Computed values

Li4P2S6 (P-31m) was studied in r2SCAN+rVV10, where its density equals 2.26 g/cm³, its energy above competing phases equals -56 meV/atom and its cohesive energy equals 3.70 eV/atom.